CSi7(11-20) surface (space group P3m1, #156), film 5.4 angstroms in thickness by WC → density of states within about 0.2 eV of the Fermi level 0.207 states/eV per atom
WGeSn(100) surface (space group C2/m, #12), film 13.0 angstroms in thickness by r2SCAN → density of states within about 0.2 eV of the Fermi level 0.558 states/eV per atom
Ti2Ag(110) surface (space group I4/mmm, #139), film 12.1 angstroms in thickness by LDA → density of states within about 0.2 eV of the Fermi level 1.347 states/eV per atom
niobium subcarbide, (10-10) film, film thickness ~8 Å by PBEsol → density of states within about 0.2 eV of the Fermi level 0.872 states/eV per atom